Calculated properties

Ru(0001)-(1×1)-H with H in all fcc hollows, C atom (in C12H33HfN4, which has no bond to the surface; bonded to 2 H, N and C; C-N 1.50 Å, C-C 1.51 Å; one of 3 alike) of reacted Hf(NEtMe)4 (turned into C12H33HfN4 (with H from the slab, with no bond to the surface)), adsorption density 0.63 nm⁻² | r2SCAN ΔSCF on r2SCAN+rVV10 geometries (remark: not checked against measurements; other products may be lower) | initial-state part of the C 1s shift (relative to C bonded to 2 H, N and C in gaseous Hf(NEtMe)4, after adding the adsorbate-free surface's work function): 2.30 eV
fluorinated (001)-oriented m-HfO₂ slab with 7.6 bridge-bonded F atoms per nm², C atom (bonded to O and 2 C; one of 2 alike) of intact adsorbed acetylacetone (enol), adsorption density 0.95 nm⁻² | r2SCAN ΔSCF on r2SCAN+rVV10 geometries (remark: not checked against measurements; one of several forms of this termination; the surface is metastable, as it has a lower form) | initial-state part of the C 1s shift (relative to C bonded to O and 2 C in gaseous Hacac, C-O 1.25 Å, C-C 1.43 to 1.50 Å): 1.81 eV
(111)-oriented TiN with O on every N site of the next growth layer and H attached to one of every three such O atoms, C atom (in C2H6Al; bonded to 3 H and Al; C-Al 1.95 Å) of the adsorbed product of the step O-H* + AlMe3 → O-AlMe2* + CH4, adsorption density 1.08 nm⁻² | r2SCAN ΔSCF on r2SCAN+rVV10 geometries (remark: not checked against measurements; an idealized termination; the product may have lower forms) | initial-state part of the C 1s shift (relative to C bonded to 3 H and Al in gaseous AlMe3, after adding the adsorbate-free surface's work function): -1.09 eV
clean (0001) surface of hexagonal La₂O₃, C atom (in C2H6N; bonded to 3 H and N, and to La of the surface; C-N 1.45 Å, C-surface La 3.11 Å) of the adsorbed product of the step Hf(NMe2)4 → Hf(NMe2)3* + NMe2*, adsorption density 0.83 nm⁻² | r2SCAN ΔSCF on r2SCAN+rVV10 geometries (remark: not checked against measurements; the product may have lower forms) | C 1s ΔE_i, initial-state part, relative to C bonded to 3 H and N in gaseous Hf(NMe2)4, averaged over 8 such atoms: 0.70 eV
C (Fd-3m), Ni_{C} center, charge +2, atom: C with 3 C at 1.50 Å and 1 Ni at 1.77 Å, 1.8 Å from the defect | r2SCAN ΔSCF (remark: such values missed their lab check; one k-point can split like atoms by about 0.3 eV) | initial-state contribution to the C 1s core-level shift relative to the perfect crystal: 1.88 eV
hydroxylated α-Al₂O₃(0001) surface with 15.3 bridging OH groups per nm², C atom (in C2H5Al; bonded to 2 H and Al) of the adsorbed product of the step O-AlMe2* + O → O-AlMe(CH2)* + OH (earlier: AlMe3 monomer binds at O-H and loses Me as CH4), adsorption density 0.73 nm⁻² | r2SCAN ΔSCF on r2SCAN+rVV10 geometries (remark: not checked against measurements; the product may have lower forms; about the mean of a spin-split line) | initial-state C 1s binding-energy shift vs. C bound to 3 H and Al in gas-phase trimethylaluminum: -0.38 eV
bare Rh(111), C atom (bonded to 3 C and Ru) of intact adsorbed Ru(EtCp)2, coverage 1.01 per nm² | r2SCAN ΔSCF on r2SCAN+rVV10 geometries (remark: not checked against measurements; partly dissociated, with a bond stretched by over 18%) | initial-state part of the C 1s shift (relative to C bonded to 3 C and Ru in gaseous Ru(EtCp)2, after adding the adsorbate-free surface's work function): 2.10 eV
Cu(111) (clean surface), C atom (bonded to O and Ru, and to Cu of the surface; one of 2 alike) of intact adsorbed tricarbonyl(1,3-cyclohexadiene)ruthenium, adsorption density 1.14 nm⁻² | r2SCAN ΔSCF on r2SCAN+rVV10 geometries (remark: not checked against measurements; partly dissociated, with a bond stretched by over 18%; at best metastable, as a reacted form is lower) | initial-state part of the C 1s shift (relative to C bonded to O and Ru in gaseous Ru(chd)(CO)3, after adding the adsorbate-free surface's work function): 0.55 eV | final-state (screening) part of the C 1s shift (relative to C bonded to O and Ru in gaseous Ru(chd)(CO)3, after adding the adsorbate-free surface's work function): -2.83 eV
Al(111) (clean surface), C atom (in C6H7; bonded to 3 H and C) of reacted Pt(MeCp)Me3 (split into C3H9Pt (on Al) and C6H7 (on Al)), adsorption density 0.91 nm⁻² | r2SCAN ΔSCF on r2SCAN+rVV10 geometries (remark: not checked against measurements; other products may be lower) | initial-state part of the C 1s shift (relative to C bonded to 3 H and C in gaseous Pt(MeCp)Me3, after adding the adsorbate-free surface's work function): 0.45 eV
bare Ta(110), C atom (bonded to 3 H and C) of intact adsorbed EtSH, coverage 0.81 per nm² | r2SCAN ΔSCF on r2SCAN+rVV10 geometries (remark: not checked against measurements; at best metastable, as a reacted form is lower) | initial-state part of the C 1s shift (relative to C bonded to 3 H and C in gaseous EtSH, after adding the adsorbate-free surface's work function): 1.13 eV
hydroxylated α-quartz SiO₂(0001) (9.7 geminal OH/nm²), C atom (bonded to 3 H and Al; one of 2 alike) of intact adsorbed AlMe2(OiPr), adsorption density 0.70 nm⁻² | r2SCAN ΔSCF on r2SCAN+rVV10 geometries (remark: not checked against measurements) | initial-state part of the C 1s shift (relative to C bonded to 3 H and Al in gaseous AlMe2(OiPr)): -0.35 eV
bare (0001) β-Si₃N₄, C atom (bonded to 3 C and Ru) of intact adsorbed Ru(EtCp)2, adsorption density 0.67 nm⁻² | r2SCAN ΔSCF on r2SCAN+rVV10 geometries (remark: not checked against measurements; the surface is metastable, as it has a lower form; partly dissociated, with a bond stretched by over 18%) | initial-state part of the C 1s shift (relative to C bonded to 3 C and Ru in gaseous Ru(EtCp)2): 2.24 eV
unpassivated silicon (100) in the p(2×2) tilted-dimer structure, C atom (bonded to H and 2 C; one of 3 alike) of intact adsorbed pyridine, adsorption density 0.85 nm⁻² | r2SCAN ΔSCF on r2SCAN+rVV10 geometries (remark: not checked against measurements) | initial-state part of the C 1s shift (relative to C bonded to H and 2 C in gaseous pyridine, a mean over 3 such atoms): 1.85 eV